MgRu2Ge2 (I4/mmm), (100) surface, 8.4 Å film | r2SCAN+SOC | calculated band gap: 0.00 eV